DFT results

trigonal AlGaNAs (P3m1), (0001) in-plane biaxial strain of +1% by SevenNet-0 (machine-learned potential) => volume 17 Å³/atom
orthorhombic Zr2CN (Pmmn) by SevenNet-l3i5 (machine-learned potential) => volume 13 Å³/atom